Computed values

Formula & Symmetry & Case & Theory & Remark & Result & experimental value \\
\hline
alpha′-gallium sesquisulfide & Cc & - & hybrid DFT (HSE06) & - & calculated minimum direct band gap 2.953 eV & band gap 2.8 eV \\
Ti3Si & I4/mmm & - & DFT (r2SCAN) & - & cell volume per atom 15.6 Å³ per atom & - \\
InAl3P2As2 & R3m & - & SevenNet-0 (machine-learned potential) & - & cell volume per atom 23.4 Å³ per atom & - \\
HfPd₂Si₂ & I4/mmm & - & DFT (PBEsol) & - & electronic DOS in a window of about ±0.2 eV centered on the Fermi energy 0.497 states/eV per atom & - \\
In3BNP3 & Cm & - & DFT (PBEsol) & - & heat of formation 0.05 eV atom⁻¹ & - \\
ordered Sc₀.₂₅In₀.₂₅Al₀.₅N & R3m & +1% biaxial strain parallel to (0001) & GAM & - & strain energy Es 2.611 meV atom⁻¹; ⟨σ∥⟩ (tension positive) 4.470 GPa & - \\
BPd₂ & C2/m & - & SevenNet-0 (machine-learned potential) & doubtful: it relaxed to a cell whose proportions differ from the given one's by over 8% & heat of formation -0.18 eV atom⁻¹ & - \\
MoTe₆TiZr & R3 & - & rVV10 & - & polycrystalline Poisson's ratio ν (Hill average) 0.259 & - \\
SSnTe & I2₁2₁2₁ & -3% axial strain along [100] at fixed cross-section & DFT (r2SCAN) & - & strain energy Es 3.241 meV atom⁻¹; uniaxial stress (tension positive) -1.024 GPa & - \\
NdScSi & I4/mmm & - & PBEsol+SOC & - & electronic DOS in a window of about ±0.2 eV centered on the Fermi energy 4.227 states/eV per atom; largest local spin magnetic moment μ_spin 3.155 μ_B; maximum absolute local orbital moment 3.650 μ_B & - \\
ordered MoSSe₀.₅Te₀.₅ & Cm & +2% biaxial strain parallel to (100), zero out-of-plane strain & r2SCAN+D3(BJ) & - & lowest optical phonon frequency at Γ (imaginary shown as negative) 105.9 cm-1 & - \\
SrCuCl4 & I4/mcm & - & SevenNet-l3i5 (machine-learned potential) & not the ground state & shear modulus (VRH average) 11.09 GPa; Young's modulus (Voigt–Reuss–Hill average) 29.99 GPa; elastic stiffness constant C11 48.44 GPa; elastic stiffness constant C12 24.65 GPa; elastic stiffness constant C13 24.46 GPa; elastic stiffness constant C33 63.07 GPa & - \\